* In2Sc3GaN6 (No. 8): MACE-MPA-0 (machine-learned potential) (remark: doubtful: the cell and its end members may not have kept one structure) InGa2N3–InSc2N3 mixing energy (Cm endmembers as reference) 53.11 meV per atom